compound	case	theory	remark	vertical optical transition energy for electron ionization at q = -3 [eV]
baddeleyite-type hafnium dioxide	Rh on the Hf site (Rh_Hf), net spin 1 μB at charge -2 and 0 μB at charge -3, in a metastable form at charge -3	HSE06	a lower electronic state was found; such energies were too low in their lab check	3.01